First-principles data

Calculations on intermetallic PdPt12Sn3 (P4/mmm) with DFT (r2SCAN) yield a real part ε_1 of the complex permittivity for 633 nm light of -1.8 and an imaginary part of the relative permittivity at 633 nm of 27. Calculations on Ta5Mo (P2/m) with DFT (r2SCAN) yield a real part ε_1 of the complex permittivity for 633 nm light of -0.72 and an imaginary part of the relative permittivity at 633 nm of 15. With DFT (r2SCAN), we obtain for intermetallic RhPtZnAl (P4mm) a real part ε_1 of the complex permittivity for 633 nm light of -2.9 and an imaginary part of the relative permittivity at 633 nm of 15. Calculations on intermetallic CaAg2Al2 (P4/nmm) with DFT (r2SCAN) yield a real part ε_1 of the complex permittivity for 633 nm light of -13 and an imaginary part of the relative permittivity at 633 nm of 13. With DFT (r2SCAN), we obtain for intermetallic Th6Mg23 (Fm-3m) a real part ε_1 of the complex permittivity for 633 nm light of -23 and an imaginary part of the relative permittivity at 633 nm of 22. With DFT (r2SCAN), we obtain for intermetallic YIr2Al3 (P6/mmm) a real part ε_1 of the complex permittivity for 633 nm light of -1.8 and an imaginary part of the relative permittivity at 633 nm of 8.8. Calculations on barium palladium zinc phosphide (Ba2Pd7ZnP3) (I-4m2) with DFT (r2SCAN) yield a real part ε_1 of the complex permittivity for 633 nm light of 0.91 and an imaginary part of the relative permittivity at 633 nm of 15. Calculations on strontium palladium platinum germanide (Sr2PdPt3Ge4) (P-4m2) with DFT (r2SCAN) yield a real part ε_1 of the complex permittivity for 633 nm light of -12 and an imaginary part of the relative permittivity at 633 nm of 13. With DFT (r2SCAN), we obtain for intermetallic ScAu2Sn (Fm-3m) a real part ε_1 of the complex permittivity for 633 nm light of -11 and an imaginary part of the relative permittivity at 633 nm of 19. Calculations on barium platinum copper antimonide (Ba2PtCu3Sb4) (P-4m2) with DFT (r2SCAN) yield a real part ε_1 of the complex permittivity for 633 nm light of 3.4 and an imaginary part of the relative permittivity at 633 nm of 9.2. Calculations on lithium actinium silver germanide (LiAcAgGe2) (I-4m2) with DFT (r2SCAN) yield a real part ε_1 of the complex permittivity for 633 nm light of 2.1 and an imaginary part of the relative permittivity at 633 nm of 12. Calculations on Y3Ni4Sn2 (C2/m) with DFT (r2SCAN) yield a real part ε_1 of the complex permittivity for 633 nm light of -3.4 and an imaginary part of the relative permittivity at 633 nm of 17. Calculations on intermetallic ScMg2Ga6 (P6/mmm) with DFT (r2SCAN) yield a real part ε_1 of the complex permittivity for 633 nm light of -14 and an imaginary part of the relative permittivity at 633 nm of 34. Calculations on strontium manganese tungsten oxide (Sr3Mn2WO9) (P-3m1) with r²SCAN+U yield a real part ε_1 of the complex permittivity for 633 nm light of 3.7 and an imaginary part of the relative permittivity at 633 nm of 5.0. Calculations on intermetallic Ti2Rh3Pt3 (Pmmm) with DFT (r2SCAN) yield a real part ε_1 of the complex permittivity for 633 nm light of 7.7 and an imaginary part of the relative permittivity at 633 nm of 47. With DFT (r2SCAN), we obtain for intermetallic BaNiIn4 (Cmcm) a real part ε_1 of the complex permittivity for 633 nm light of -11 and an imaginary part of the relative permittivity at 633 nm of 19.